Computed values

| compound | space group | method | remark | conduction-band effective mass [m_e] |
|---|---|---|---|---|
| PbB2O3F2 | P31m, #157 | rVV10 | - | 0.95 |
| InGa2P2As | Imm2, #44 | LDA | - | 0.06 |
| KZn4P2As | P4/mmm | PBEsol | doubtful: the gap is so narrow that the bands may be inverted | 0.21 |
| InBAl3N5 | R3m | optB88-vdW | - | 0.36 |
| Zn3Al2S5Se | R3, #146 | PBEsol | - | 0.21 |
| Rb3AuI4 | Cmmm | PBEsol | - | 0.41 |
| SrPb3Te4 | Cmmm, #65 | HLE17 | doubtful | 0.19 |
| CuSCO3F3 | R-3, #148 | r2SCAN+D3(BJ) | - | 1.03 |
| Ba2OBrI | C2/m, #12 | AM05 | doubtful | 0.44 |
| Cd4HgS4Te | Imm2, #44 | r2SCAN | - | 0.10 |
| LiSr2NS | P4/mmm, #123 | TPSS | doubtful: the gap is so narrow that the bands may be inverted | 0.22 |
| MgCdZn2Te4 | P-42m | r2SCAN | - | 0.13 |
| Cd3HgS3Se | R3m, #160 | r2SCAN | - | 0.10 |
| CaPbCdO2Br2 | Cm | r2SCAN | - | 0.71 |
| MgCu2SiO3Se | Cm, #8 | PBEsol | - | 0.33 |
| Ca3Se2Te | P-3m1, #164 | PBEsol | - | 0.36 |
| LiNa2CuO2 | I4/mmm | PBEsol | doubtful: two programs disagree under PBEsol | 2.88 |
| Ga3B2P5 | Imm2, #44 | BLYP | - | 0.35 |
| Ga2AlB2As5 | R3m, #160 | LDA | doubtful: the gap is so narrow that the bands may be inverted | 0.22 |
| Na3PSe4 (sodium tetraselenophosphate) | Pmn21, #31 | PBEsol | - | 0.38 |
| ZnHg3TeSe3 | Cm | TASK | - | 0.04 |
| La2Zr2O5Te2 | I4/mmm, #139 | r2SCAN | - | 0.81 |
| In2ZrCl6 | P-3m1, #164 | LDA | - | 0.74 |
| InGaAl3N5 | Imm2, #44 | PBEsol | - | 0.23 |